First-principles data

CH2CHO* → CH2CO* + H* on Ru(0001)
functional: harmonic transition-state theory on optB88-vdW//rev-vdW-DF2
remark: the same calculation in rev-vdW-DF2 missed its lab check on barriers
log10 of the forward rate constant in s⁻¹ (200 °C): 11.7
log10 of the forward rate constant in s⁻¹ (300 °C): 12.0
log10 of the forward rate constant in s⁻¹ (400 °C): 12.2
log10 of the backward rate constant in s⁻¹ (300 °C, per site at unit coverages): 8.6

the reaction CH2CHCHC* → CHCHCHC* + H* on Si-terminated tetragonal WSi2(112)
functional: harmonic transition-state theory on rev-vdW-DF2
remark: this method missed its lab check on barriers; the surface itself rearranges
log10 of the forward rate constant in s⁻¹ (200 °C): -0.7
log10 of the forward rate constant in s⁻¹ (300 °C): 1.7
log10 of the forward rate constant in s⁻¹ (400 °C): 3.4

the reaction RhCl(PF3)2* → RhCl(PF3)* + PF3* on Rh(111) precovered with 5.7 NH per nm², 1.57 nm² cell
functional: harmonic transition-state theory on optB88-vdW//rev-vdW-DF2
remark: the same calculation in rev-vdW-DF2 missed its lab check on clean surfaces' barriers; the barrier may be too high, as the path starts above the reactants' lowest state; an earlier saddle may be higher; may be too fast, as any rise to the separated fragments isn't counted
log10 of the forward rate constant in s⁻¹ (200 °C): 4.6
log10 of the forward rate constant in s⁻¹ (300 °C): 5.9
log10 of the forward rate constant in s⁻¹ (400 °C): 6.8
log10 of the reaction probability per collision from the gas (300 °C, if the layer doesn't block it): 0.0

surface reaction CH2C(C)O_ads → CH2CO_ads + C_ads over Pt(111)
functional: harmonic transition-state theory on r²SCAN+rVV10//rev-vdW-DF2
remark: the same calculation in rev-vdW-DF2 missed its lab check on barriers
log10 of the forward rate constant in s⁻¹ (200 °C): 6.6
log10 of the forward rate constant in s⁻¹ (300 °C): 7.7
log10 of the forward rate constant in s⁻¹ (400 °C): 8.5
log10 of the backward rate constant in s⁻¹ (300 °C, per site at unit coverages): 2.9

SiBr2* → SiBr* + Br* on Mo(111)
functional: harmonic transition-state theory on RPBE//rev-vdW-DF2
remark: a reactant or product has no intact minimum; further bonds break past the saddle
log10 of the forward rate constant in s⁻¹ (200 °C): 12.0
log10 of the forward rate constant in s⁻¹ (300 °C): 12.1
log10 of the forward rate constant in s⁻¹ (400 °C): 12.1
log10 of the reaction probability per collision from the gas (300 °C): 0.0

reaction CN* → C* + N* on Mo/N-terminated β-Mo2N(001)
functional: harmonic transition-state theory on rev-vdW-DF2
remark: this method missed its lab check on barriers; a lower path, on which other bonds change too, may exist
log10 of the forward rate constant in s⁻¹ (200 °C): -7.3
log10 of the forward rate constant in s⁻¹ (300 °C): -3.8
log10 of the forward rate constant in s⁻¹ (400 °C): -1.3
log10 of the backward rate constant in s⁻¹ (300 °C, per site at unit coverages): -12.6

the reaction SiCl2I2* → SiClI2* + Cl* on Si-terminated IrSi(011) (axes b < a < c)
functional: harmonic transition-state theory on rev-vdW-DF2
remark: this method missed its lab check on barriers; only an estimate, as no saddle converged
log10 of the forward rate constant in s⁻¹ (200 °C): 7.1
log10 of the forward rate constant in s⁻¹ (300 °C): 8.2
log10 of the forward rate constant in s⁻¹ (400 °C): 9.0
log10 of the backward rate constant in s⁻¹ (300 °C, per site at unit coverages): -7.3
log10 of the reaction probability per collision from the gas (300 °C): -1.9

conversion of adsorbed Ir(CH2CHCH2)(CO)3 and adsorbed oxygen into adsorbed Ir(CH2CHCH)(CO)3 and adsorbed OH on Ir(111)
functional: harmonic transition-state theory on r²SCAN+rVV10//rev-vdW-DF2
remark: the same calculation in rev-vdW-DF2 missed its lab check on barriers; a bond is so stretched that an adsorbate may be little more than its pieces; a ligand is bound by another atom than usual
log10 of the forward rate constant in s⁻¹ (200 °C, per site at unit coverages): -1.0
log10 of the forward rate constant in s⁻¹ (300 °C, per site at unit coverages): 1.3
log10 of the forward rate constant in s⁻¹ (400 °C, per site at unit coverages): 3.0

surface decomposition of AlH3F* to AlH3* + F* on the Al termination of Al3Ti(110)
functional: harmonic transition-state theory on optB88-vdW//rev-vdW-DF2
remark: the same calculation in rev-vdW-DF2 missed its lab check on barriers
log10 of the forward rate constant in s⁻¹ (200 °C): 8.6
log10 of the forward rate constant in s⁻¹ (300 °C): 9.4
log10 of the forward rate constant in s⁻¹ (400 °C): 9.9
log10 of the backward rate constant in s⁻¹ (300 °C, per site at unit coverages): 11.4

reaction HCl* → Cl* + H* on Ni/Si-terminated NiSi(010) (axes b < a < c)
functional: harmonic transition-state theory on rev-vdW-DF2
remark: this method missed its lab check on barriers
log10 of the forward rate constant in s⁻¹ (200 °C): 11.7
log10 of the forward rate constant in s⁻¹ (300 °C): 11.7
log10 of the forward rate constant in s⁻¹ (400 °C): 11.7
log10 of the backward rate constant in s⁻¹ (300 °C, per site at unit coverages): -0.4
log10 of the reaction probability per collision from the gas (300 °C): -0.5

surface reaction Ti(C6H6)2* → Ti(C6H6)* + C6H6* on the Si termination of TiSi(210) indexed with b < c < a
functional: harmonic transition-state theory on optB88-vdW//rev-vdW-DF2
remark: the same calculation in rev-vdW-DF2 missed its lab check on barriers; DFT didn't follow the whole path
log10 of the forward rate constant in s⁻¹ (200 °C): 6.5
log10 of the forward rate constant in s⁻¹ (300 °C): 7.5
log10 of the forward rate constant in s⁻¹ (400 °C): 8.1
log10 of the backward rate constant in s⁻¹ (300 °C, per site at unit coverages): 0.6
log10 of the reaction probability per collision from the gas (300 °C): -0.3

reaction Co(EtCp)2* → Co(EtCp)* + (EtCp)* on Si-terminated CoSi2(111)
functional: harmonic transition-state theory on rev-vdW-DF2
remark: this method missed its lab check on barriers; the saddle is mainly another motion than the bond's breaking
log10 of the forward rate constant in s⁻¹ (200 °C): -7.8
log10 of the forward rate constant in s⁻¹ (300 °C): -4.0
log10 of the forward rate constant in s⁻¹ (400 °C): -1.4
log10 of the backward rate constant in s⁻¹ (300 °C, per site at unit coverages): -16.3
log10 of the reaction probability per collision from the gas (300 °C): -8.2

the reaction SiFI2* → SiFI* + I* on Si/Ti-terminated C54-TiSi2(131) (axes a < b < c)
functional: harmonic transition-state theory on rev-vdW-DF2
remark: this method missed its lab check on barriers; the barrier may be far too high, as the path may not begin at the reactant's lowest pose
log10 of the forward rate constant in s⁻¹ (200 °C): 8.9
log10 of the forward rate constant in s⁻¹ (300 °C): 9.5
log10 of the forward rate constant in s⁻¹ (400 °C): 9.9
log10 of the backward rate constant in s⁻¹ (300 °C, per site at unit coverages): 3.8

reaction Co(Me-amd)2* → Co(CH3NC(CH3)NCH2)(Me-amd)* + H* on Co/Si-terminated CoSi(100), Me-amd: N,N'-dimethylacetamidinate
functional: harmonic transition-state theory on optB88-vdW//rev-vdW-DF2
remark: the same calculation in rev-vdW-DF2 missed its lab check on barriers; the barrier may be too low, as DFT didn't follow the whole path
log10 of the forward rate constant in s⁻¹ (200 °C): 4.8
log10 of the forward rate constant in s⁻¹ (300 °C): 6.2
log10 of the forward rate constant in s⁻¹ (400 °C): 7.2
log10 of the backward rate constant in s⁻¹ (300 °C, per site at unit coverages): 8.1
log10 of the reaction probability per collision from the gas (300 °C): 0.0

surface decomposition of Ta(CH3)3Cl2* to Ta(CH3)3Cl* + Cl* on the Si termination of TaSi2(10-12)
functional: harmonic transition-state theory on RPBE//rev-vdW-DF2
remark: the reactant is unbound in this method, so this means little
log10 of the forward rate constant in s⁻¹ (200 °C): 10.7
log10 of the forward rate constant in s⁻¹ (300 °C): 11.1
log10 of the forward rate constant in s⁻¹ (400 °C): 11.4

decomposition of surface-bound CH3NH to CH2NH* and H* on Ru/Si-terminated CsCl-type RuSi (110)
functional: harmonic transition-state theory on rev-vdW-DF2
remark: this method missed its lab check on barriers
log10 of the forward rate constant in s⁻¹ (200 °C): 4.2
log10 of the forward rate constant in s⁻¹ (300 °C): 5.6
log10 of the forward rate constant in s⁻¹ (400 °C): 6.6
log10 of the backward rate constant in s⁻¹ (300 °C, per site at unit coverages): 8.1